Simulation summary

Crystal; Symmetry; System; Method; Remark; Result
GaN (gallium nitride); -; zirconium on the gallium site, defect charge +1, concentration 1e20 cm⁻³, carrier-phonon scattering not included; HSE06 (partly with r2SCAN force constants) + T-matrix and Boltzmann transport; "the same calculation in r2SCAN missed its lab check on dopants that give free carriers; the defect's scattering is probably a little low; from a small supercell, whose images affect the defect strongly"; "average rate of phonon scattering by defects at 1 THz 0.095 ns⁻¹; average rate of phonon scattering by defects at 1.5 THz 0.51 ns⁻¹; average rate of phonon scattering by defects at 2 THz 1.8 ns⁻¹; average rate of phonon scattering by defects at 3 THz 16 ns⁻¹; average rate of phonon scattering by defects at 4 THz 60 ns⁻¹; average rate of phonon scattering by defects at 6 THz 20 ns⁻¹"
a shorted capacitor of polar (Pca21) Hf0.5Zr0.5O2 (111) between Ru(0001) electrodes; -; 6 cation planes thick, ordered alloy, hcp Ru strained to fit the film, abrupt single-domain model, polarization counted from cubic fluorite, with Si in place of all the outermost cations at its top interface, polarized toward the top interface; TASK on r2SCAN+rVV10 geometries; "not checked against measurements; the film became distorted at an interface"; Δ(E_CBM − EF) at the top interface relative to the stoichiometric termination 0.34 eV
the reactant complex of the gas-phase reaction Si(OCH3)3(CH2CH2CH3) + Si(O)(OSiH3)3 → Si(OCH3)3(CH2CH2CH2) + Si(OH)(OSiH3)3; -; "doublet; second reactant: a molecular model of a non-bridging oxygen, which is an Si-O radical; surface modeled: silica"; PW6B95-D3(BJ)//ωB97X-D3(BJ); not checked against measurements; relative enthalpy at 298 K (vs. separated reactants) -44.6 kJ/mol
gas-phase electron-impact dissociative ionization IrF2(NH2) + e⁻ → F⁺ + IrF(NH2) + 2e⁻; -; -; B2GP-PLYP-D3(BJ)//ωB97X-D3(BJ); "not checked against measurements; a ground state's spin is unsure; spin-contaminated"; thermochemical threshold at 0 K 21.21 eV
a-InZnO (In:Zn = 5:1); -; Zn atom (bonded to 4 O at 1.89 to 2.01 Å), sample 2, generated by quenching, no defect introduced; r²SCAN; "such values missed their lab check; a learned potential made the glass"; "⁶⁷Zn quadrupolar coupling constant C_Q -14.5 MHz; quadrupolar asymmetry parameter ηQ 0.80"
HfCoP; Pnma; at the r2SCAN equilibrium geometry, lattice constants ordered b < a < c; r²SCAN; its Fermi surface is small, so slight doping could change this greatly; "Sharvin conductance per unit area through the (001) plane 0.0454 ×10¹⁵ S/m²; Sharvin conductance per unit area through the (100) plane 0.0390 ×10¹⁵ S/m²; Sharvin conductance per unit area through the (010) plane 0.0606 ×10¹⁵ S/m²; Sharvin conductance per unit area through the (110) plane 0.0566 ×10¹⁵ S/m²; Sharvin conductance per unit area through the (101) plane 0.0449 ×10¹⁵ S/m²; Sharvin conductance per unit area through the (011) plane 0.0583 ×10¹⁵ S/m²"
dissociative electron attachment to gas-phase AlH3(OH2) producing AlH3⁻ and H2O; -; -; r2SCAN-D4//ωB97X-D3(BJ); not checked against measurements; thermochemical threshold at 0 K 0.24 eV
a-InZnO (In:Zn = 1:1); -; "interstitial H (charge 0; as H on metal; nearest metals Zn at 1.8 Å, Zn at 1.8 Å, In at 2.9 Å, In at 3.0 Å and Zn at 3.2 Å)"; r²SCAN; "not checked against measurements; a learned potential made the glass; the structure isn't a minimum in HSE06; this form is never the stable one in HSE06"; "root-mean-square width of the entire electron spin resonance spectrum arising from indium, gallium and hydrogen hyperfine interactions 16.2 mT; overall ESR hyperfine broadening from In, Ga and H nuclei (standard deviation σ, single dominant nucleus excluded) 9.4 mT; spin participation number divided by the number of atoms in the cell (N ≈ 160) 0.054"
bare monoclinic-phase ZrO2 (-111) substrate; -; "surface Zr atom (bonded to 7 O; 1.4 Å below the surface's top heavy atom; one of 3 alike)"; PBEsol ΔSCF on r2SCAN+rVV10 geometries; "its lab check passed, but had no case like this; less sure for a transition metal in a compound"; Zr 3d5/2 core-level shift with respect to the substrate line -0.21 eV
monoclinic As2Se3; P21/c; Cl on Se's site, on the 4e site with 2 As neighbours at a mean 2.41 Å; HSE; this method missed its lab check on levels; "zero-phonon line (ZPL) for hole capture at q = 0 1.08 eV; relaxation energy for hole capture in charge state 0 0.53 eV; average vibrational quantum for hole capture by a center of charge 0 12 meV; lower bound on the Huang–Rhys factor S for hole capture in charge state 0 43.1; classical barrier ΔEb for non-radiative hole capture in the 0 charge state 0.14 eV; peak photon energy emitted if hole capture by the 0 charge state is radiative 0.55 eV"
amorphous Si3N4 with 4.3 NH2 and 4.3 NH per nm²; -; "reaction [C2F3O2]* + HfCp(NMe2)3 → NMe2* + [C2F3O2]Hf(C5H5)(NMe2)2 (HfCp(NMe2)3 = (cyclopentadienyl)tris(dimethylamido)hafnium) at a full inhibitor layer of CF3COOH (bound by CF3COOH + NH2* → C2O2F3* + NH3; 3.4 per nm²), less one molecule per cell,, 1.16 nm² cell, gas at 10 Pa"; transition-state theory on rev-vdW-DF2//r2SCAN+rVV10; "not checked against measurements; a higher saddle may lie on the way; an unconfirmed saddle; its edge-sharing tetrahedra may be unusually reactive; one patch of a glass that a learned potential made; the slab has a lower form; with estimated vibrations"; log10[k(250 °C)/s⁻¹] for the adsorbed precursor state reacting -24.2
ordered Sc0.125Al0.875N; Cm; interstitial chromium atom, ordered alloy; HSE; "a lower state may be missing; this method missed its lab check on levels"; "zero-phonon energy for electron capture at a centre of charge +3 3.05 eV; lattice relaxation energy for electron capture by the +3 charge state 0.84 eV; mean energy of the phonons coupled to electron capture by a center of charge +3 67 meV; classical barrier height Eb for radiationless electron capture at defect charge +3 1.45 eV; emission peak energy for radiative electron capture in charge state +3 2.21 eV; luminescence band width at 300 K for capture of an electron by the defect with charge +3 0.60 eV"
amorphous InGaZnO4 generated with a cooling rate of 3 K/ps; -; "O atom (neighbours Zn at 2.04 Å (which has 4 O), Zn at 2.07 Å (5 O), In at 2.13 Å (5 O), In at 2.13 Å (6 O); 2.55 Å from the defect) at interstitial H (charge 0; as H on metal; nearest metals Zn at 1.7 Å, In at 2.4 Å, Ga at 2.5 Å, Ga at 2.6 Å and In at 3.0 Å)"; r²SCAN; "a learned potential made the glass; this form is never the stable one in HSE06"; "Fermi contact coupling A_iso of ¹⁷O -16.6 MHz; principal ¹⁷O HFCC (smallest in magnitude) -7.3 MHz; intermediate-magnitude principal value of the ¹⁷O hyperfine tensor -7.4 MHz; principal ¹⁷O hyperfine coupling constant of largest magnitude -35.0 MHz"
reaction Ru(cod)* → Ru(cyclo[CCH2CH2CHCHCH2CH2CH])* + H* on Ru(0001); -; cod: 1,5-cyclooctadiene; harmonic transition-state theory on RPBE//rev-vdW-DF2; -; "log10 of the rate constant of the forward reaction in s⁻¹ at 200 °C 10.3; log10 of the rate constant of the forward reaction in s⁻¹ at 300 °C 10.7; log10 of the rate constant of the forward reaction in s⁻¹ at 400 °C 11.0; log10 of the reverse rate constant in s⁻¹ at 300 °C, per site at unit coverages 9.3"
2H-MoSe2 (space group P63/mmc) with As replacing 2.08% of the Se atoms (6.7×10²⁰ cm⁻³); -; layered bulk crystal, periodic neutral dopants, pristine r2SCAN+rVV10 cell, no SOC; TASK on r2SCAN+rVV10 geometries; not checked against measurements; "Fermi velocity relative to that of the undoped band, corrected for supercell zone folding 0.96; band-unfolding weight on the Fermi surface 77 %; As character of the band at the Fermi surface 3.8 %; pre-doping band weight on the replaced atom at EF 0.5 %"
Pd(111) surface carrying 22.9 adsorbed hydrogen atoms per nm², with no termination before adsorption; -; 0.79 nm² surface cell; r2SCAN+rVV10; "its electronic state is in doubt; r2SCAN+rVV10's magnetism here may be an artefact"; "avg. Bader partial charge prior to modification, surface Pd binding 1 added H 0.02 e; mean atoms-in-molecules (AIM) Bader charge after the modification for surface Pd having 1 added H in its coordination shell 0.00 e; ⟨d(Pd–Pd)⟩ of the intact back bonds before modification for surface Pd bonded to 1 of the added H atoms 2.750 Å; mean Pd–Pd back-bond length after modification, intact back bonds of surface Pd bonded to 1 added H 2.780 Å"